DFT results

We ran optB88-vdW//r2SCAN+rVV10 on the reaction Ru(dmbd)(CO)3 → Ru(dmbd)(CO)2* + CO* (Ru(dmbd)(CO)3 = tricarbonyl(2,3-dimethylbutadiene)ruthenium) at a full inhibitor layer of butanal (bound by butanal → C4H7O* + ½ H2; 3.8 per nm²), less one molecule per cell, on Ru(0001) (clean surface) (1.57 nm² cell) (remark: not checked against measurements; the inhibitors move aside, over an unknown barrier) and found that its reaction energy to the adsorbed products, relative to the separated reactants is -2.53 eV.

When the reaction CH3NCH2* → CH3NCH* + H* on Mo(111) is calculated with RPBE//rev-vdW-DF2 (remark: not checked against measurements), the reaction energy E_rxn, non-interacting separate adsorbates is 0.03 eV.